DFT results

formula, system, functional, remark, quadrupole coupling C_Q of ⁷¹Ga [MHz]
amorphous phase of InGaZnO₄ (3 K/ps quench), "Ga atom (bonded to 4 O; 2.61 Å from the defect) at an O vacancy (charge 0; the missing O was bonded to 2 Ga and 1 Zn; nearest metals Zn at 1.4 Å, Ga at 1.6 Å, Ga at 2.6 Å, Ga at 3.2 Å and Zn at 3.5 Å)", LAK on r2SCAN geometries, such values missed their lab check; a learned potential made the glass, 25.0